DFT results

Within PBEsol, Fe2TiSi3 in No. 65 is found to have a lowest zone-center optical phonon frequency (negative if imaginary) of 129.1 cm^-1.
Al5BNP3As2 in No. 6 was studied in PET-OMAD-S (machine-learned potential), where its lowest zone-center optical phonon frequency (negative if imaginary) equals 68.71 cm^-1.
IrPt3Ge4 in No. 12 was studied in PBEsol, where its lowest zone-center optical phonon frequency (negative if imaginary) equals 44.75 cm^-1.
CoTiGe in No. 194 was studied in PBEsol, where its lowest zone-center optical phonon frequency (negative if imaginary) equals 62.53 cm^-1.
Zn2AuBaSi in No. 107 was studied in PBEsol, where its lowest zone-center optical phonon frequency (negative if imaginary) equals 80.92 cm^-1.
Ag3Cu4 in I4/mmm was studied in PET-OMat-S (machine-learned potential), where its lowest zone-center optical phonon frequency (negative if imaginary) equals 63.66 cm^-1.
Within PET-OMat-S (machine-learned potential), RuIrMnTi in No. 131 is found to have a lowest zone-center optical phonon frequency (negative if imaginary) of 104.1 cm^-1.
Fe4Pd4Ni in I4/mmm was studied in MACE-MPA-0 (machine-learned potential), where its lowest zone-center optical phonon frequency (negative if imaginary) equals 98.03 cm^-1.
PdU2C2 in No. 139 was studied in LDA, where its lowest zone-center optical phonon frequency (negative if imaginary) equals 91.67 cm^-1.
Ag3PtZn in No. 8 was studied in PET-MAD-S 1.6 (machine-learned potential), where its lowest zone-center optical phonon frequency (negative if imaginary) equals 66.79 cm^-1.
Zn3STe2 in P3m1 was studied in PBEsol, where its lowest zone-center optical phonon frequency (negative if imaginary) equals 18.95 cm^-1.
In2Ni2Sr in No. 12 was studied in HSE06, where its lowest zone-center optical phonon frequency (negative if imaginary) equals 91.14 cm^-1.